First-principles data

Within r²SCAN, Cs2Te2S (Pnma) is found to have a density of 4.38 g/cm³, an energy above competing phases of 24 meV/atom and a cohesive energy of 2.72 eV/atom. Mg2Ti6Zn (I4/mmm) was studied in LDA, where its density equals 4.43 g/cm³, its energy above competing phases equals 52 meV/atom and its states at Fermi level equals 0.80 per eV per atom. CsAgIn2Te4 (C2/c) was studied in r²SCAN+rVV10, where its density equals 5.33 g/cm³, its energy above competing phases equals -1 meV/atom and its cohesive energy equals 3.03 eV/atom. Sn₂NbSe₂ (P6₃/mmc) was studied in rev-vdW-DF2, where its density equals 6.64 g/cm³, its energy above competing phases equals 36 meV/atom and its states at Fermi level equals 0.48 per eV per atom. In the lab, CrF2 (P21/c) shows a density of 3.79 g/cm³ (298 K). Within r²SCAN+U, CrF₂ (Pbca) is found to have a density of 4.04 g/cm³ and an energy above competing phases of 14 meV/atom. CsBaP (F4̄3m) was studied in r²SCAN, where its density equals 3.98 g/cm³, its energy above competing phases equals 179 meV/atom and its cohesive energy equals 2.75 eV/atom. RuIrBe₂GaGe (P4mm) was studied in r²SCAN, where its density equals 10.40 g/cm³, its energy above competing phases equals 110 meV/atom, its cohesive energy equals 5.00 eV/atom and its states at Fermi level equals 0.13 per eV per atom. W₃NiZn₂C (Fd3̄m) was studied in r²SCAN, where its density equals 14.26 g/cm³, its energy above competing phases equals 137 meV/atom, its cohesive energy equals 5.60 eV/atom and its states at Fermi level equals 0.64 per eV per atom. ordered Ga₀.₅Al₁.₅O₃ (Ia3̄) was studied in r²SCAN, where its density equals 4.52 g/cm³, its energy above competing phases equals 57 meV/atom and its cohesive energy equals 6.01 eV/atom. AgTaS₂ (P6₃/mmc) was studied in r²SCAN+rVV10, where its density equals 7.85 g/cm³, its energy above competing phases equals 18 meV/atom, its cohesive energy equals 5.28 eV/atom and its states at Fermi level equals 0.14 per eV per atom. Within r²SCAN, Ba16Ga8TaNb7O48 (P3m1) is found to have a density of 6.72 g/cm³, an energy above competing phases of 16 meV/atom and a cohesive energy of 5.99 eV/atom. Within r²SCAN, MgTiSb2O8 (Immm) is found to have a density of 5.54 g/cm³, an energy above competing phases of 29 meV/atom and a cohesive energy of 5.12 eV/atom. Within r²SCAN, Zn₂VN₃ (Cmc2₁) is found to have a density of 5.39 g/cm³, an energy above competing phases of -126 meV/atom and a cohesive energy of 4.24 eV/atom. Within r²SCAN, Pd₇AuGe (Imm2) is found to have a density of 12.35 g/cm³, an energy above competing phases of 57 meV/atom, a cohesive energy of 4.16 eV/atom and a states at Fermi level of 0.90 per eV per atom. ordered Hf₀.₅Ti₀.₅Ta₁.₅Nb₁.₅ (R3̄m) was studied in r²SCAN, where its density equals 11.89 g/cm³, its energy above competing phases equals 69 meV/atom, its cohesive energy equals 6.69 eV/atom and its states at Fermi level equals 1.45 per eV per atom. Within r²SCAN, ThMg3Ru4 (R-3m) is found to have a density of 8.98 g/cm³, an energy above competing phases of 157 meV/atom, a cohesive energy of 4.60 eV/atom and a states at Fermi level of 0.94 per eV per atom. ScTiN₂ (P4/mmm) was studied in r²SCAN, where its density equals 4.83 g/cm³, its energy above competing phases equals 38 meV/atom and its states at Fermi level equals 0.28 per eV per atom. Within r²SCAN, Ba₃Ru₂O₁₀ (P3) is found to have a density of 4.69 g/cm³, an energy above competing phases of 55 meV/atom and a cohesive energy of 4.99 eV/atom. Li₃MgNiO₂F₃ (P2/m) was studied in r²SCAN, where its density equals 3.69 g/cm³, its energy above competing phases equals 74 meV/atom and its cohesive energy equals 4.61 eV/atom. MgZnSiO4 (Imma) was studied in r²SCAN, where its density equals 4.54 g/cm³, its energy above competing phases equals 72 meV/atom and its cohesive energy equals 5.34 eV/atom. HoScNi (Pnma) was studied in r²SCAN, where its density equals 7.24 g/cm³, its energy above competing phases equals -2 meV/atom and its states at Fermi level equals 0.92 per eV per atom. Within r²SCAN, Nb₂ZnAl₅ (P4/mmm) is found to have a density of 5.09 g/cm³, an energy above competing phases of 39 meV/atom, a cohesive energy of 4.44 eV/atom and a states at Fermi level of 0.32 per eV per atom. Within r²SCAN, KMgH₃ (Cmcm) is found to have a density of 1.19 g/cm³, an energy above competing phases of 94 meV/atom and a cohesive energy of 2.18 eV/atom. Within optB86b-vdW, Mg₅In (Cmcm) is found to have a density of 2.86 g/cm³, an energy above competing phases of 23 meV/atom and a states at Fermi level of 0.44 per eV per atom.